HSE06 hybrid DFT run on 4H-SiC (P63mc), Pt_Si defect, 4H phase, -2 charge state, spin-1 state, on the Si h site, near-C_3v geometry (remark: the ground state is unsure) finished: net spin on all the C atoms = 0.94 electrons, net spin on all the Pt atoms = 0.77 electrons, net spin on all the Si atoms = 0.29 electrons